Task: estimate the r2SCAN meta-GGA result for the (001) surface of AgFeAs (P4/nmm) (6.0 Å film) (remark: doubtful).
Answer: density of states N(E) averaged over approximately E_F ± 0.2 eV 0.486 states/eV per atom

Task: estimate the HSE06@PBE result for HgCaF4 (Cmmm).
Answer: calculated smallest direct gap 4.598 eV

Q: What does PET-OMat-S (machine-learned potential) give for a neutral vacant Mo site (next to 3 S and 3 Te) in Mo2STe3 (P3m1) (24 atoms per supercell, pure elements as reference) (remark: doubtful: it includes the strain energy of another functional's geometry)?
A: The E_form is 3.4 eV.

Task: estimate the DFT (PBEsol) result for the (11-20) surface of Sn2SeTe (R-3m) (6.5 Å film).
Answer: nearest-neighbor distance averaged over all atoms 2.926 Å, z_max − z_min of the slab's atomic positions 4.307 Å and separation of the closest pair of atoms 2.868 Å

Q: What does DFT (PBE) give for the (1 1 0) face of Co (Fm-3m) (film thickness 7.4 Å)?
A: The net magnetization is 1.7 μB per atom.

Task: estimate the DFT (PBEsol) result for a film with its surfaces parallel to the (100) planes of VO2 (thickness of about 11 Å, with substitution of the outermost O by S).
Answer: work function 5.8 eV

Q: What does DFT (PBE) give for I at the Se position (site 2 of 7) in W4Se7Te (P3m1) (on 1 of 28 sublattice sites) (remark: doubtful: it includes the strain energy of another functional's geometry)?
A: The energy of substitution is 2.1 eV.

Task: estimate the DFT-LDA result for the (0 0 1) face of PdAs2 (Pa-3) (film thickness 6.0 Å).
Answer: nearest-neighbor distance averaged over all atoms 2.388 Å, z_max − z_min of the slab's atomic positions 4.038 Å and separation of the closest pair of atoms 2.387 Å